## OH adsorbed on 4H-SiC(0001), with one OH on each top Si atom, coverage 1.02 per nm², reacted: OH2 (with H from the surface, unbound)
RPBE-D3//r²SCAN+rVV10 results
remark: not checked against measurements; an idealized termination; other products may be lower
reactive adsorption energy from the gas (negative if exothermic): -0.73 eV

## Ni3Si [Pm-3m, no. 221], nitrogen in an interstitial position, in 1 bar NH3 + 1 bar H2, provided no compound precipitates
RPBE on rescaled r²SCAN geometries results
remark: not checked against measurements
log10 of the equilibrium concentration of dissolved N in atoms per host atom at 100 °C: -37.0
log10 of the equilibrium concentration of dissolved N in atoms per host atom at 400 °C: -20.3
log10 of the equilibrium concentration of dissolved N in atoms per host atom at 800 °C: -12.5

## additional NH on Ir(111) already covered with 7.8 NH/nm², lateral cell area: 1.03 nm²
rev-vdW-DF2 results
remark: this method missed its lab check on clean surfaces
formation energy with NH3(g) and H2(g) as reference states: 1.07 eV
adsorption energy difference from the bare surface (positive if weaker): 1.28 eV

## amorphous In-Ga-Zn oxide (In:Ga:Zn = 4:2:3), O atom (bonded to 2 In, 1 Ga and 1 Zn; 2.60 Å from the defect) at interstitial H (charge -1; as H on metal; nearest metals In at 1.8 Å, Zn at 1.8 Å, Ga at 2.8 Å, In at 2.9 Å and Zn at 3.0 Å)
DFT (r2SCAN) results
remark: not checked against measurements; a learned potential made the glass; usually not the lowest form at this charge; without the cell's charged background, about 0.2 eV higher per unit of positive charge; with the core hole its sign may differ
O 1s BE shift (initial state only) vs. mean O BE of the defect-free film: -0.19 eV
initial-state O 1s core-level binding energy shift relative to the same atom in the defect-free structure: -0.12 eV